DFT results

[DD-PBE0 + transition-state theory with r2SCAN prefactors] an O vacancy in amorphous InGaZnO4, 168-atom sample no. 8 (remark: a learned potential made the glass; not checked against measurements; corrected for the glass's own relaxation; a lower path may be missing): Arrhenius E_a of defect diffusivity D, charge +2, 100–400 °C = 1.45 eV, log D_0 (base 10, D_0 in cm²/s) from the Arrhenius relation D = D_0 exp(-E_a/kT), q = +2, 100 to 400 °C = -1.2
[HISS + transition-state theory with r2SCAN prefactors] O vacancy in amorphous In–Ga–Zn–O with a cation ratio In:Ga:Zn of 2:1:2, realization no. 3 of the 161-atom cell (remark: a learned potential made the glass; not checked against measurements): Arrhenius E_a of defect diffusivity D, charge +2, 100–400 °C = 1.60 eV, log D_0 (base 10, D_0 in cm²/s) from the Arrhenius relation D = D_0 exp(-E_a/kT), q = +2, 100 to 400 °C = -0.9
[r2SCAN + transition-state theory] V_O in a-In-Zn-O (In:Zn = 1:1), realization no. 2 of the 162-atom cell (remark: a learned potential made the glass; not checked against measurements): Arrhenius E_a of defect diffusivity D, charge +2, 100–400 °C = 1.31 eV, log D_0 (base 10, D_0 in cm²/s) from the Arrhenius relation D = D_0 exp(-E_a/kT), q = +2, 100 to 400 °C = -2.6